* clean TiN(100) vs. amorphous Si3N4 (4.3 NH2/nm², 4.3 NH/nm²), initial uptake of bis(cyclopentadienyl)ruthenium after the inhibitor acetic acid (100 Pa; a layer with a one-molecule gap in each cell wherever it stays), precursor at 10 Pa: transition-state theory on r2SCAN+rVV10 (no better than guessing on published processes) (remark: this method missed its lab check on sticking probabilities; first steps on ideal surfaces, not a film's selectivity; one patch of a glass that a learned potential made; the slab has a lower form; this approach missed its lab check on selectivity; uptake on TiN(100) is rough) base-10 logarithm of the TiN(100)-to-Si3N4 uptake rate ratio at 150 °C 25.8, base-10 logarithm of the TiN(100)-to-Si3N4 uptake rate ratio at 250 °C 21.1, base-10 logarithm of the TiN(100)-to-Si3N4 uptake rate ratio at 350 °C 17.8